## BiSbSn₄ (Pmmm)
r2SCAN+rVV10 results
reflectivity for light of wavelength 450 nm: 86 %
reflectivity for light of wavelength 550 nm: 83 %
reflectivity for light of wavelength 633 nm: 79 %
reflectivity for light of wavelength 650 nm: 80 %

## AlPdPtZn (F4̄3m)
r²SCAN results
reflectivity for light of wavelength 450 nm: 37 %
reflectivity for light of wavelength 550 nm: 59 %
reflectivity for light of wavelength 633 nm: 74 %
reflectivity for light of wavelength 650 nm: 77 %